transition-state theory on r²SCAN+rVV10 (no better than guessing on published processes) predicts that the initial uptake of bis(acetylacetonato)dicarbonylruthenium after the inhibitor aniline (100 Pa; a full layer wherever it stays) on bare Ru(0001) versus amorphous SiO2 with 4.1 OH per nm² (precursor at 10 Pa) (remark: this method missed its lab check on sticking probabilities; first steps on ideal surfaces, not a film's selectivity; one patch of a glass that a learned potential made; the limits are for a further step that takes 1 s or no time; the slab has a lower form; this approach missed its lab check on selectivity; uptake on Ru(0001) may be too high; uptake on SiO2 is rough) has a lower limit of log10 of the uptake rate on Ru(0001) over that on SiO2 (150 °C) of 5.9 and a upper limit of log10 of the uptake rate on Ru(0001) over that on SiO2 (150 °C) of 11.0.